At the r²SCAN level, MgMnScS4 (C2/c) shows a distance to the next valence band of its spin of 0.42 eV.